## Bi2GaSbTe6 (Cm)
PBEsol+D3 results
remark: doubtful: it includes the strain energy of another functional's geometry
BiSbTe3–BiGaTe3 mixing energy (C2/m endmembers as reference): 17.87 meV per atom